Relaxed structures from a DFT study of a Ge dangling bond (backed by two Si and one Ge) near the interface of SiO2 on relaxed Si0.5Ge0.5(001)

They can include metastable forms and reference structures, such as a clean host or a free molecule. Learned potentials proposed many of the starting structures, and made any amorphous part.

A reaction's end (Ge47H5O72Si89, charge +1), relaxed in r2SCAN:
213
Lattice="11.1006 0 0 0 11.1006 0 0.0499 0.6202 30.3851" pbc="T T T"
O 10.437 5.538 0.126
O 10.947 0.362 0.329
O 5.364 9.188 0.415
O 3.526 10.967 0.45
Ge 6.64 1.163 0.533
Ge 1.682 7.326 0.49
Si 4.691 4.782 0.709
Si 6.61 6.303 0.741
Si 0.954 1.473 0.804
Si 9.922 10.276 0.817
Si 9.517 4.449 0.906
Si 5.847 8.304 1.714
Si 2.704 0.328 1.827
Ge 5.624 2.932 1.923
Si 2.847 5.741 1.883
Ge 0.102 8.568 1.933
Si 8.228 0.163 2.056
Ge 10.969 3.038 2.11
Si 8.191 5.65 2.323
Ge 4.23 7.183 3.233
Ge 4.123 1.59 3.295
Si 1.453 4.382 3.31
Si 6.975 9.741 3.306
Si 1.53 9.898 3.304
Ge 9.728 7.175 3.352
Ge 9.595 1.573 3.463
Si 6.934 4.168 3.552
Ge 5.529 11.179 4.646
Ge 0.036 0.125 4.698
Si 2.785 2.993 4.71
Ge 0.032 5.717 4.72
Ge 5.508 5.678 4.738
Si 2.857 8.533 4.7
Si 8.369 8.523 4.768
Si 8.324 2.92 4.928
Ge 1.432 1.563 6.095
Si 4.114 4.334 6.143
Ge 1.462 7.125 6.094
Ge 6.993 7.076 6.106
Si 4.161 9.878 6.12
Si 9.728 9.884 6.133
Ge 6.931 1.456 6.155
Si 9.735 4.347 6.158
Ge 5.547 2.949 7.505
Ge 0.041 2.969 7.517
Si 2.766 5.694 7.515
Si 8.345 5.685 7.519
Ge 0.041 8.522 7.511
Ge 5.586 8.52 7.491
Si 2.79 11.239 7.492
Si 8.347 11.206 7.526
Ge 4.135 1.545 8.904
Ge 9.711 1.542 8.889
Si 1.43 4.329 8.911
Si 6.987 4.307 8.891
Ge 4.155 7.103 8.874
Ge 9.702 7.103 8.898
Si 1.446 9.884 8.906
Si 6.987 9.863 8.905
Si 2.796 2.974 10.285
Si 8.361 2.952 10.272
Ge 5.561 5.679 10.263
Ge 11.1 5.665 10.286
Si 2.808 8.507 10.28
Si 8.329 8.51 10.279
Ge 0.032 11.242 10.299
Ge 5.581 11.241 10.286
Si 9.69 9.866 11.643
Ge 1.452 1.583 11.697
Ge 7.009 1.566 11.684
Si 4.153 4.329 11.666
Si 9.699 4.297 11.681
Ge 1.442 7.065 11.656
Ge 6.965 7.096 11.666
Si 4.174 9.87 11.66
Si 8.317 5.662 13.025
Ge 11.082 8.471 12.987
Si 2.846 11.251 13.033
Ge 0.036 2.995 13.112
Ge 5.607 3.032 13.054
Si 2.774 5.636 13.076
Ge 5.543 8.499 13.078
Si 8.37 11.232 13.055
Si 1.396 9.873 14.278
Ge 4.253 1.575 14.427
Ge 9.719 6.992 14.4
Si 7.028 9.832 14.414
Ge 9.706 1.568 14.466
Si 6.946 4.43 14.5
Ge 4.08 7.078 14.459
Si 1.454 4.315 14.564
Si 2.618 8.485 15.736
Si 8.333 3.03 15.799
Si 8.399 8.452 15.755
Ge 0.07 11.205 15.773
Ge 5.736 11.248 15.818
Si 2.825 2.87 15.901
Ge 5.514 5.811 15.943
Ge 0.056 5.736 15.962
Ge 3.721 10.28 16.807
Si 1.976 0.869 16.977
Si 10.188 9.397 16.961
Si 0.825 7.744 17.104
Si 7.137 1.578 17.159
Si 6.969 7.277 17.216
Ge 9.823 4.156 17.324
Si 4.217 4.266 17.257
H 10.809 3.088 17.82
O 8.342 0.922 18.1
O 7.633 6.212 18.246
O 6.375 8.448 18.271
H 3.814 9.89 18.34
Si 5.492 2.635 18.417
O 3.271 5.099 18.367
O 9.78 9.831 18.512
O 1.824 0.741 18.646
O 4.334 1.522 18.805
O 1.054 7.654 18.756
Si 8.802 5.449 19.061
Si 8.919 11.006 19.204
H 4.474 9.786 19.413
Si 2.895 1.558 19.548
O 0.861 5.186 19.533
O 2.247 3.013 19.618
Si 2.352 4.596 19.606
O 9.821 6.602 19.615
Si 6.647 9.023 19.737
O 6.151 3.07 19.839
Si 0.321 6.686 19.829
O 7.591 10.301 19.872
O 5.063 9.565 20.237
O 9.835 0.678 20.304
O 8.1 4.754 20.357
Si 6.673 4.183 20.87
O 5.549 5.351 20.917
O 7.014 7.927 20.85
O 3.194 1.016 21.03
O 2.95 5.014 21.04
O 3.917 7.401 21.145
O 0.674 7.147 21.332
Si 4.186 5.854 21.597
Si 4.267 8.876 21.628
Si 10.412 11.424 21.786
O 2.992 9.747 21.989
O 9.98 9.886 22.001
O 0.918 11.48 22.025
Si 2.505 11.3 22.232
O 6.837 3.478 22.299
Si 6.844 7.972 22.473
O 5.465 8.844 22.704
O 9.718 1.274 22.874
Si 0.549 6.894 22.921
O 6.758 6.49 23.064
O 4.18 5.736 23.202
O 8.047 8.689 23.197
O 11.02 5.453 23.273
Si 9.579 9.114 23.352
O 1.987 7.065 23.624
O 10.64 7.951 23.584
O 3.073 0.64 23.669
Si 6.505 3.063 23.824
O 5.098 2.291 23.931
Si 9.216 1.977 24.239
O 9.711 3.487 24.178
O 7.606 1.989 24.309
Si 3.202 6.313 24.369
Si 10.075 4.998 24.509
Si 7.134 5.938 24.558
O 8.739 5.9 24.635
O 9.568 10.039 24.635
O 6.536 4.437 24.701
Si 4.002 1.431 24.751
O 2.715 5.079 25.264
O 3.98 7.404 25.262
O 3.056 2.489 25.508
O 9.78 1.279 25.583
O 6.539 6.994 25.634
O 4.676 11.541 25.848
O 10.864 5.098 25.902
Si 10.133 10.832 25.888
O 0.637 10.645 26.014
Si 3.129 3.899 26.28
Si 5.183 7.58 26.339
O 5.239 9.14 26.767
O 4.581 4.164 26.93
Si 4.483 10.538 27.128
O 9.448 10.237 27.226
O 2.891 10.296 27.302
Si 1.418 10.91 27.417
O 2.122 3.867 27.511
Si 10.594 5.041 27.49
O 1.344 1.388 27.69
O 4.925 6.678 27.652
O 9.088 5.554 27.81
O 10.779 3.519 28.058
Si 5.136 5.129 28.104
O 6.688 4.707 28.244
O 0.56 6.049 28.184
Si 1.151 2.862 28.294
O 5.003 11.15 28.547
Si 10.135 9.691 28.589
O 0.6 10.158 28.591
O 10.187 8.095 28.75
Si 7.959 5.394 28.957
Si 0.157 7.045 29.402
O 4.394 4.958 29.53
O 7.427 6.791 29.631
H 7.412 2.295 29.68
O 1.562 2.84 29.846
O 9.309 10.32 29.819
O 8.571 4.438 30.132
Si 5.045 11.267 30.191
H 2.762 8.947 30.356

A reaction's end (Ge47H5O72Si89, charge +1), relaxed in r2SCAN:
213
Lattice="11.1006 0 0 0 11.1006 0 0.0499 0.6202 30.3851" pbc="T T T"
O 10.469 5.515 0.124
O 10.967 0.384 0.321
O 5.368 9.195 0.421
O 3.535 10.977 0.444
Ge 6.65 1.169 0.533
Ge 1.695 7.329 0.487
Si 4.7 4.785 0.708
Si 6.618 6.307 0.739
Si 0.968 1.495 0.813
Si 9.937 10.296 0.8
Si 9.528 4.447 0.906
Si 5.855 8.307 1.714
Si 2.715 0.336 1.824
Ge 5.635 2.938 1.923
Si 2.856 5.743 1.883
Ge 0.11 8.579 1.919
Si 8.241 0.168 2.051
Ge 10.97 3.041 2.126
Si 8.202 5.657 2.318
Ge 4.238 7.185 3.232
Ge 4.133 1.595 3.294
Si 1.46 4.387 3.312
Ge 9.739 7.185 3.344
Si 6.987 9.745 3.302
Si 1.537 9.903 3.297
Ge 9.599 1.572 3.47
Si 6.945 4.174 3.549
Ge 5.538 11.182 4.643
Ge 0.043 0.125 4.698
Si 2.792 2.995 4.71
Ge 0.038 5.724 4.716
Ge 5.517 5.68 4.737
Si 2.862 8.536 4.695
Si 8.377 8.526 4.765
Si 8.328 2.924 4.929
Ge 1.438 1.564 6.093
Si 4.121 4.336 6.141
Ge 1.468 7.13 6.091
Ge 6.999 7.078 6.104
Si 4.166 9.881 6.114
Si 9.735 9.885 6.132
Ge 6.935 1.46 6.155
Si 9.741 4.352 6.154
Ge 5.551 2.95 7.506
Ge 0.046 2.971 7.512
Si 2.771 5.696 7.51
Si 8.35 5.687 7.517
Ge 0.046 8.523 7.511
Ge 5.589 8.522 7.486
Si 2.795 11.239 7.49
Si 8.352 11.208 7.524
Ge 4.139 1.543 8.903
Ge 9.716 1.544 8.885
Si 1.435 4.33 8.905
Si 6.991 4.308 8.89
Ge 4.158 7.106 8.871
Ge 9.707 7.103 8.896
Si 1.451 9.884 8.905
Si 6.989 9.865 8.899
Si 2.798 2.974 10.279
Si 8.364 2.952 10.27
Ge 5.563 5.682 10.259
Ge 11.106 5.665 10.282
Si 2.809 8.505 10.281
Si 8.329 8.511 10.273
Ge 0.033 11.24 10.296
Ge 5.584 11.238 10.285
Si 9.687 9.866 11.637
Ge 1.455 1.582 11.691
Ge 7.011 1.566 11.682
Si 4.153 4.331 11.658
Si 9.705 4.298 11.676
Ge 1.44 7.064 11.66
Ge 6.967 7.098 11.663
Si 4.179 9.864 11.661
Ge 5.607 3.038 13.045
Si 8.326 5.666 13.016
Ge 11.07 8.468 12.985
Si 2.846 11.247 13.025
Ge 0.036 2.99 13.105
Si 2.776 5.632 13.075
Ge 5.546 8.492 13.085
Si 8.367 11.226 13.054
Si 1.393 9.865 14.263
Ge 4.26 1.575 14.411
Ge 9.705 6.997 14.411
Si 7.03 9.83 14.422
Ge 9.71 1.56 14.46
Si 6.954 4.436 14.485
Ge 4.083 7.064 14.468
Si 1.445 4.315 14.559
Si 2.614 8.486 15.719
Si 8.336 3.036 15.781
Si 8.381 8.447 15.784
Ge 0.068 11.191 15.765
Ge 5.704 11.231 15.811
Si 2.81 2.845 15.881
Ge 0.049 5.733 15.961
Ge 5.55 5.813 15.95
Ge 3.724 10.232 16.843
Si 1.989 0.835 16.955
Si 10.189 9.388 16.966
Si 7.165 1.546 17.123
Si 0.833 7.738 17.098
Si 4.202 4.251 17.206
Ge 9.817 4.149 17.322
Si 6.952 7.304 17.291
H 10.803 3.073 17.803
O 8.39 0.94 18.061
O 3.325 5.166 18.301
O 7.63 6.197 18.268
O 6.359 8.448 18.336
H 3.903 9.859 18.316
Si 5.57 2.687 18.379
O 9.796 9.835 18.513
O 1.823 0.754 18.648
O 1.066 7.634 18.748
O 4.428 1.391 18.976
Si 8.805 5.435 19.071
Si 8.92 11.009 19.191
H 4.858 0.577 19.316
O 2.454 3.06 19.482
Si 2.427 4.656 19.549
O 0.905 5.153 19.479
Si 2.822 1.541 19.611
O 9.849 6.564 19.612
O 6.133 3.128 19.822
Si 0.348 6.648 19.814
Si 6.551 9.111 19.801
O 7.561 10.368 19.817
O 9.839 0.679 20.297
O 5.108 9.71 20.335
O 8.116 4.738 20.374
Si 6.668 4.228 20.884
O 5.57 5.411 20.911
O 7.05 8.02 20.896
O 2.994 5.054 20.991
O 3.083 1.072 21.101
O 3.925 7.467 21.058
O 0.712 7.067 21.321
Si 4.197 5.95 21.558
Si 4.306 8.953 21.561
Si 10.355 11.389 21.793
O 2.987 9.756 21.999
O 9.884 9.859 21.966
O 0.857 11.417 22.078
O 6.786 3.467 22.285
Si 2.448 11.26 22.289
Si 6.812 8.006 22.508
O 5.39 8.772 22.768
O 9.65 1.244 22.87
Si 0.518 6.843 22.909
O 6.814 6.491 23.044
O 4.164 5.833 23.163
O 11.01 5.395 23.273
O 7.965 8.755 23.306
Si 9.527 9.089 23.335
O 10.533 7.867 23.484
O 3.021 0.632 23.712
O 1.921 7.065 23.667
Si 6.459 3.063 23.817
O 5.051 2.289 23.921
Si 9.166 1.952 24.24
O 9.69 3.451 24.187
O 7.556 1.989 24.306
Si 3.184 6.339 24.361
Si 10.064 4.96 24.516
Si 7.127 5.934 24.545
O 9.705 10.005 24.608
O 6.494 4.443 24.678
O 8.729 5.858 24.672
Si 3.977 1.424 24.769
O 2.748 5.058 25.221
O 3.938 7.411 25.294
O 3.046 2.476 25.547
O 9.718 1.247 25.583
O 6.513 6.99 25.613
O 10.869 5.066 25.901
Si 10.16 10.824 25.882
O 4.68 11.539 25.852
O 0.667 10.723 26.038
Si 3.136 3.907 26.279
Si 5.17 7.581 26.336
O 5.243 9.139 26.772
O 4.588 4.167 26.932
Si 4.495 10.538 27.134
O 9.471 10.194 27.203
O 2.904 10.306 27.329
O 2.128 3.901 27.512
Si 10.602 5.042 27.49
Si 1.439 10.939 27.45
O 4.935 6.682 27.658
O 1.391 1.408 27.765
O 9.097 5.555 27.813
O 10.797 3.531 28.083
Si 5.144 5.132 28.103
O 6.696 4.707 28.245
O 0.564 6.07 28.165
Si 1.177 2.896 28.323
O 5.026 11.155 28.549
Si 10.144 9.689 28.587
O 0.607 10.158 28.596
O 10.185 8.098 28.786
Si 7.966 5.395 28.957
Si 0.17 7.043 29.404
O 4.402 4.959 29.531
O 7.436 6.793 29.631
H 7.419 2.301 29.679
O 9.317 10.352 29.8
O 1.582 2.9 29.879
O 8.577 4.441 30.135
Si 5.055 11.274 30.191
H 2.776 8.948 30.354

A reaction's end (Ge47H5O72Si89, charge +1), relaxed in r2SCAN:
213
Lattice="11.1006 0 0 0 11.1006 0 0.0499 0.6202 30.3851" pbc="T T T"
O 10.445 5.542 0.131
O 10.955 0.368 0.329
O 5.372 9.189 0.418
Ge 6.642 1.165 0.528
Ge 1.688 7.331 0.487
O 3.532 10.964 0.454
Si 4.698 4.786 0.706
Si 6.618 6.304 0.739
Si 0.964 1.478 0.801
Si 9.929 10.282 0.815
Si 9.524 4.451 0.907
Si 5.855 8.305 1.714
Si 2.71 0.33 1.828
Ge 5.63 2.936 1.92
Si 2.853 5.746 1.88
Ge 0.109 8.574 1.93
Si 8.233 0.169 2.051
Ge 10.978 3.042 2.107
Si 8.197 5.654 2.323
Ge 4.235 7.188 3.231
Ge 4.128 1.596 3.293
Si 1.459 4.388 3.307
Ge 9.733 7.182 3.349
Si 6.982 9.746 3.303
Si 1.534 9.903 3.303
Ge 9.6 1.579 3.459
Si 6.937 4.173 3.55
Ge 5.534 11.185 4.643
Ge 0.039 0.132 4.695
Si 2.789 2.999 4.708
Ge 0.036 5.723 4.716
Ge 5.512 5.684 4.736
Si 2.861 8.539 4.698
Si 8.374 8.53 4.766
Si 8.329 2.926 4.925
Ge 1.435 1.57 6.091
Si 4.117 4.341 6.14
Ge 1.465 7.131 6.09
Ge 6.996 7.083 6.103
Si 4.164 9.886 6.117
Si 9.732 9.892 6.13
Ge 6.935 1.463 6.152
Si 9.738 4.355 6.154
Ge 0.044 2.977 7.513
Ge 5.551 2.957 7.501
Si 2.769 5.701 7.511
Si 8.348 5.693 7.516
Ge 0.044 8.529 7.508
Ge 5.588 8.527 7.487
Si 2.792 11.248 7.489
Si 8.351 11.214 7.523
Ge 4.138 1.555 8.899
Ge 9.713 1.552 8.885
Si 1.431 4.338 8.907
Si 6.989 4.316 8.889
Ge 4.157 7.112 8.87
Ge 9.703 7.112 8.894
Si 1.448 9.892 8.902
Si 6.989 9.872 8.9
Si 2.798 2.985 10.28
Si 8.364 2.963 10.27
Ge 5.563 5.689 10.259
Ge 11.101 5.676 10.282
Si 2.809 8.515 10.275
Si 8.328 8.518 10.275
Ge 0.031 11.249 10.295
Ge 5.584 11.251 10.28
Si 9.685 9.877 11.639
Ge 1.453 1.592 11.688
Ge 7.009 1.578 11.681
Si 4.152 4.343 11.661
Si 9.7 4.311 11.679
Ge 1.439 7.078 11.653
Ge 6.967 7.104 11.666
Si 4.18 9.876 11.651
Ge 5.611 3.054 13.047
Si 8.319 5.672 13.028
Ge 11.069 8.477 12.984
Si 2.848 11.256 13.017
Ge 0.037 3.005 13.102
Si 2.777 5.654 13.072
Ge 5.546 8.509 13.076
Si 8.365 11.239 13.054
Si 1.4 9.874 14.258
Ge 4.269 1.571 14.404
Ge 9.709 7.007 14.412
Si 7.026 9.842 14.418
Ge 9.696 1.59 14.455
Si 6.946 4.446 14.507
Ge 4.08 7.094 14.46
Si 1.443 4.337 14.552
Si 2.619 8.509 15.729
Ge 0.056 11.208 15.746
Si 8.326 3.038 15.806
Si 8.385 8.463 15.775
Ge 5.726 11.253 15.819
Si 2.86 2.914 15.862
Ge 5.528 5.846 15.947
Ge 0.046 5.74 15.969
Si 2.042 0.87 16.801
Ge 3.76 10.241 16.861
Si 10.195 9.399 16.959
Si 0.832 7.746 17.099
Si 7.151 1.563 17.163
Si 4.248 4.277 17.243
Ge 9.819 4.157 17.334
Si 6.957 7.311 17.27
H 10.813 3.086 17.807
O 8.372 0.915 18.082
O 7.632 6.194 18.233
O 6.366 8.453 18.307
Si 5.513 2.643 18.408
O 3.277 5.074 18.351
H 3.868 9.916 18.352
O 9.854 9.866 18.514
O 1.816 0.703 18.728
O 4.319 1.55 18.805
O 1.049 7.679 18.758
H 1.63 10.882 18.96
Si 8.797 5.454 19.07
Si 8.918 10.994 19.21
O 2.191 2.988 19.548
O 0.877 5.201 19.52
Si 2.957 1.601 19.635
Si 2.354 4.586 19.591
O 9.828 6.603 19.601
O 6.133 3.102 19.832
Si 0.325 6.695 19.831
Si 6.55 9.071 19.796
O 7.601 10.297 19.844
O 9.853 0.67 20.303
O 5.101 9.598 20.33
O 8.101 4.753 20.362
Si 6.662 4.21 20.874
O 5.55 5.385 20.907
O 7.057 7.943 20.859
O 2.985 4.944 21.021
O 3.194 1.063 21.104
O 3.851 7.399 21.089
O 0.665 7.141 21.337
Si 4.17 5.884 21.569
Si 4.307 8.879 21.561
Si 10.408 11.402 21.793
O 3.015 9.736 21.997
O 9.923 9.883 22.006
O 0.927 11.411 21.983
O 6.81 3.471 22.285
Si 2.513 11.255 22.268
Si 6.829 7.93 22.471
O 5.402 8.68 22.755
O 9.768 1.282 22.883
Si 0.524 6.896 22.93
O 6.835 6.425 23.035
O 4.17 5.771 23.178
O 7.994 8.684 23.247
O 10.997 5.452 23.278
Si 9.527 9.105 23.36
O 1.955 7.064 23.64
O 10.601 7.947 23.573
O 3.04 0.625 23.708
Si 6.5 3.042 23.811
O 5.092 2.268 23.923
Si 9.218 1.971 24.238
O 9.694 3.486 24.188
O 7.606 1.96 24.268
Si 3.192 6.32 24.358
Si 10.073 4.991 24.527
Si 7.141 5.911 24.551
O 9.565 10.045 24.633
O 6.546 4.406 24.7
O 8.742 5.889 24.703
Si 4.001 1.42 24.762
O 2.724 5.061 25.233
O 3.943 7.396 25.288
O 3.067 2.481 25.525
O 9.768 1.28 25.592
O 6.509 6.973 25.602
O 10.885 5.077 25.91
Si 10.127 10.833 25.888
O 4.688 11.536 25.855
O 0.633 10.653 26.015
Si 3.136 3.903 26.273
Si 5.173 7.573 26.328
O 5.242 9.132 26.763
O 4.585 4.176 26.927
Si 4.486 10.527 27.125
O 9.447 10.233 27.228
O 2.892 10.292 27.297
Si 1.421 10.912 27.414
O 2.128 3.874 27.506
Si 10.607 5.035 27.496
O 1.358 1.389 27.696
O 4.943 6.685 27.659
O 9.101 5.55 27.816
O 10.792 3.518 28.075
Si 5.144 5.134 28.102
O 6.695 4.705 28.248
O 0.569 6.051 28.188
Si 1.167 2.864 28.296
O 5.002 11.139 28.549
Si 10.139 9.692 28.588
O 0.602 10.16 28.59
O 10.191 8.096 28.755
Si 7.967 5.392 28.957
Si 0.162 7.047 29.403
O 4.4 4.961 29.529
O 7.437 6.791 29.632
H 7.41 2.302 29.675
O 1.583 2.842 29.848
O 9.315 10.323 29.82
O 8.576 4.438 30.137
Si 5.048 11.265 30.188
H 2.767 8.952 30.354

A reaction's end (Ge47H5O72Si89, charge +1), relaxed in r2SCAN:
213
Lattice="11.1006 0 0 0 11.1006 0 0.0499 0.6202 30.3851" pbc="T T T"
O 10.441 5.551 0.133
O 10.954 0.372 0.328
O 5.373 9.192 0.41
Ge 6.643 1.165 0.524
Ge 1.685 7.332 0.481
O 3.535 10.966 0.451
Si 4.696 4.787 0.699
Si 6.618 6.303 0.733
Si 0.964 1.48 0.799
Si 9.929 10.283 0.808
Si 9.525 4.455 0.906
Si 5.856 8.306 1.706
Si 2.711 0.33 1.823
Ge 5.629 2.937 1.916
Si 2.852 5.747 1.874
Ge 0.108 8.575 1.926
Si 8.232 0.169 2.047
Ge 10.978 3.044 2.107
Si 8.195 5.655 2.322
Ge 4.234 7.188 3.224
Ge 4.127 1.596 3.29
Si 1.458 4.389 3.304
Ge 9.732 7.183 3.346
Si 6.98 9.746 3.298
Si 1.533 9.903 3.3
Ge 9.597 1.579 3.455
Si 6.935 4.173 3.547
Ge 5.532 11.183 4.639
Ge 0.036 0.132 4.691
Si 2.788 3 4.705
Ge 0.034 5.723 4.713
Ge 5.509 5.684 4.732
Si 2.86 8.537 4.694
Si 8.371 8.53 4.763
Si 8.326 2.926 4.922
Ge 6.931 1.462 6.148
Ge 1.432 1.57 6.088
Si 4.114 4.341 6.138
Ge 1.463 7.131 6.088
Ge 6.993 7.081 6.1
Si 4.164 9.882 6.114
Si 9.728 9.892 6.127
Si 9.736 4.354 6.152
Ge 0.041 2.975 7.511
Ge 5.548 2.956 7.498
Si 2.765 5.7 7.51
Si 8.345 5.692 7.513
Ge 0.041 8.528 7.504
Ge 5.586 8.523 7.489
Si 2.79 11.245 7.482
Si 8.345 11.212 7.521
Ge 4.133 1.552 8.895
Ge 9.706 1.55 8.882
Si 1.428 4.338 8.907
Si 6.986 4.314 8.885
Ge 4.152 7.106 8.875
Ge 9.701 7.11 8.89
Si 1.447 9.892 8.896
Si 6.987 9.87 8.902
Si 2.794 2.98 10.277
Si 8.358 2.963 10.267
Ge 5.561 5.68 10.264
Ge 11.095 5.674 10.281
Si 2.803 8.516 10.275
Si 8.33 8.515 10.276
Ge 0.029 11.248 10.286
Ge 5.576 11.248 10.278
Si 9.697 9.873 11.638
Ge 1.438 1.597 11.682
Ge 7.006 1.569 11.677
Si 4.149 4.325 11.669
Si 9.692 4.311 11.677
Ge 1.438 7.074 11.652
Ge 6.96 7.106 11.663
Si 4.172 9.878 11.655
Si 8.306 5.671 13.022
Ge 11.07 8.461 12.995
Si 8.373 11.241 13.042
Si 2.826 11.258 13.011
Ge 0.028 3.009 13.103
Ge 5.621 3.038 13.062
Si 2.773 5.648 13.068
Ge 5.537 8.509 13.077
Si 1.386 9.894 14.278
Ge 4.206 1.583 14.431
Ge 9.689 7.003 14.413
Si 7.043 9.831 14.402
Ge 9.692 1.585 14.455
Si 1.44 4.341 14.548
Si 6.939 4.452 14.518
Ge 4.091 7.073 14.46
Si 2.607 8.464 15.73
Si 8.342 3.057 15.797
Si 8.377 8.461 15.781
Ge 0.043 11.221 15.761
Ge 5.806 11.293 15.806
Si 2.807 2.921 15.897
Ge 0.04 5.744 15.951
Ge 5.52 5.835 15.975
Ge 3.676 10.411 16.516
Si 1.918 0.95 16.955
Si 10.174 9.418 16.963
Si 0.789 7.748 17.101
Si 7.174 1.622 17.195
Ge 9.828 4.168 17.333
Si 4.222 4.272 17.269
Si 6.943 7.325 17.284
H 10.822 3.093 17.797
O 8.39 0.936 18.076
O 7.638 6.212 18.234
O 6.351 8.47 18.316
Si 5.471 2.61 18.436
O 3.284 5.102 18.376
O 9.802 9.847 18.51
O 1.82 0.742 18.602
O 4.321 1.473 18.75
O 1.005 7.627 18.741
H 2.61 9.28 18.988
H 3.332 9.461 19.006
Si 8.781 5.439 19.071
Si 8.918 11.008 19.216
Si 2.901 1.522 19.538
O 0.877 5.163 19.532
O 2.287 2.997 19.589
Si 2.373 4.583 19.622
O 9.816 6.559 19.642
Si 0.316 6.652 19.843
Si 6.55 9.096 19.807
O 7.583 10.334 19.839
O 6.069 3.057 19.871
O 9.85 0.682 20.301
O 8.069 4.697 20.324
O 5.108 9.625 20.348
Si 6.637 4.179 20.88
O 5.546 5.371 20.911
O 7.073 7.966 20.859
O 3.168 0.99 21.017
O 2.965 5 21.053
O 3.893 7.416 21.101
O 0.679 7.129 21.331
Si 4.182 5.9 21.586
Si 4.32 8.9 21.584
Si 10.412 11.407 21.788
O 3.021 9.722 22.048
O 9.916 9.888 21.993
O 0.916 11.415 22.023
Si 2.512 11.254 22.232
O 6.824 3.468 22.299
Si 6.847 7.943 22.473
O 5.43 8.702 22.768
O 9.747 1.283 22.872
Si 0.541 6.898 22.926
O 6.848 6.432 23.026
O 4.197 5.785 23.195
O 11.008 5.458 23.278
O 8.017 8.677 23.258
Si 9.546 9.111 23.353
O 1.971 7.062 23.638
O 10.627 7.959 23.564
O 3.054 0.666 23.661
Si 6.51 3.051 23.828
O 5.099 2.291 23.944
Si 9.224 1.976 24.233
O 9.698 3.492 24.18
O 7.612 1.97 24.294
Si 3.205 6.325 24.364
Si 10.08 4.995 24.522
Si 7.153 5.925 24.544
O 9.59 10.05 24.627
Si 3.994 1.427 24.745
O 6.559 4.422 24.706
O 8.755 5.9 24.7
O 2.733 5.065 25.237
O 3.945 7.404 25.302
O 3.06 2.479 25.526
O 9.791 1.288 25.583
O 6.519 6.988 25.594
O 4.668 11.53 25.84
O 10.89 5.074 25.908
Si 10.146 10.842 25.881
O 0.649 10.657 26.021
Si 3.139 3.901 26.27
Si 5.186 7.58 26.328
O 5.253 9.137 26.769
O 4.59 4.172 26.926
Si 4.488 10.53 27.118
O 9.458 10.244 27.22
O 2.899 10.283 27.316
Si 1.431 10.911 27.423
O 2.135 3.877 27.508
Si 10.61 5.03 27.492
O 1.373 1.387 27.712
O 4.963 6.684 27.657
O 9.104 5.544 27.816
O 10.797 3.515 28.076
Si 5.15 5.132 28.096
O 0.568 6.048 28.19
Si 1.175 2.866 28.296
O 6.698 4.695 28.254
O 5.009 11.152 28.54
Si 10.141 9.696 28.581
O 0.605 10.161 28.596
O 10.188 8.099 28.748
Si 7.97 5.386 28.955
Si 0.158 7.049 29.397
O 4.401 4.963 29.524
O 7.441 6.786 29.631
H 7.418 2.303 29.677
O 9.315 10.325 29.814
O 1.585 2.851 29.852
O 8.581 4.437 30.139
Si 5.049 11.268 30.179
H 2.769 8.954 30.358
